With TM, we obtain for Ca3VO4 (P2/c) a calculated E_g of 1.42 eV.